Calculated properties

1. Pd4Se [P-421c], (001) surface, 11.3 Å film: DFT-PBEsol work function 4.81 eV